α-cristobalite SiO₂(101) surface with 4.9 single silanol groups/nm², reaction O-SiH3* + Me2NNH2 → O-SiH2(NHNMe2)* + H2 (co-reactant's ligand exchange; following O-H* + SiH3(NiPr2) → O-SiH3* + HNiPr2; the grafted Si is bonded to one O of the surface), slab area 1.63 nm² per cell by r²SCAN+rVV10 -> E_HOMO (slab, vs. vacuum, after reaction, any gas product removed) -5.79 eV, vacuum-aligned lowest empty level of the slab after reaction and purge of any gaseous product -1.18 eV, μ_after − μ_before for the surface in this step (per cell, outward component, without any gaseous product) 0.39 e Å